Formula, Symmetry, System, Method, Remark, Length of the most stretched In–As bond at 31.5% shear strain [Å]
AsIn, "F4̄3m, #216", "in shear on (001) along [100], other stresses relaxed", r2SCAN, "past the peak, where the crystal may have given way", 2.714